{"compound": "calcium diphosphate", "space_group": "C2/m", "method": "r2SCAN meta-GGA", "formation energy [eV per atom]": -2.98, "measured": "Ca2P2O7 (beta, P41): formation enthalpy = -3338.8 kJ/mol (298 K)"}
{"compound": "Zr2NbCN2", "space_group": "I4/mmm", "method": "PBEsol with the coupling to phonons", "linear specific heat coefficient [mJ/(mol K²)]": 6.76}
{"compound": "tungsten nickel boride W3NiB3", "space_group": "Cmcm", "method": "r2SCAN meta-GGA", "computed electronic band gap [eV]": 0.00}
{"compound": "Li5Al3Si2P2", "space_group": "P-4m2", "system": "carriers: holes", "method": "a calculation of masses (PBEsol's bands fitted to HSE06's, with spin-orbit coupling)", "assured HSE06 complexity factor for holes": 3, "minimum vertical separation between the two highest valence bands near the VBM (HSE06) [eV]": 0.02}
{"compound": "intermetallic Sc2TcZn3", "space_group": "R-3m", "method": "r2SCAN meta-GGA", "formation energy [eV per atom]": -0.37}
{"compound": "thallium(I) bromide", "space_group": "Cmcm", "method": "HSE06 hybrid DFT", "computed electronic band gap [eV]": 2.74, "measured": "TlBr (cubic, Pm-3m): band gap = 2.68 eV (298 K)"}
{"compound": "strontium tantalum fluoride SrTaF7", "space_group": "P2_1/m", "method": "r2SCAN meta-GGA", "magnetic moment per atom [μB/atom]": 0.00}
{"compound": "Ca3AsCl3", "space_group": "Pm-3m", "method": "r²SCAN with independent particles and HSE06's gap", "ε_∞ (IPA)": 4.10, "Abbe number": 7.6, "polarization anisotropy of the absorption onset [eV]": 0.00, "maximum theoretical power conversion efficiency (PCE) of a solar absorber layer 500 nm thick [%]": 7.6, "optical absorption coefficient α at 589 nm [per μm]": 0.00}
{"compound": "AlBS3", "space_group": "P-31m", "method": "r²SCAN+D4", "magnetic moment per atom [μB/atom]": 0.00}
{"compound": "lead indium sulfide PbIn2S4", "space_group": "Pnma", "method": "r²SCAN, averaged at 300 K", "average hole effective mass [m_e]": 1.82}
{"compound": "P5S", "space_group": "Imm2", "system": "temperature: 300", "method": "r2SCAN meta-GGA", "r2SCAN Boltzmann-transport lattice thermal conductivity κ_l along the best-conducting direction at 300 K [W m-1 K-1]": 13.86, "lattice thermal conductivity along the least conductive direction at 300 K (r2SCAN) [W m-1 K-1]": 3.79, "lattice thermal conductivity anisotropy κ_max/κ_min at 300 K (r2SCAN)": 3.7, "isotopically pure average lattice thermal conductivity at 300 K (r2SCAN, BTE) [W m-1 K-1]": 8.02, "mean phonon Γ/ω (r2SCAN, 300 K) [%]": 0.6, "off-diagonal share of the lattice thermal conductivity at 300 K from r2SCAN Boltzmann transport [%]": 1}
{"compound": "Rb2ZnGeO4", "space_group": "Pc", "method": "G0W0@r²SCAN", "min. E_g^dir (G0W0, r2SCAN start) [eV]": 5.78, "G₀W₀/r²SCAN gap difference E_g(direct) − E_g(fundamental) [eV]": 0.05}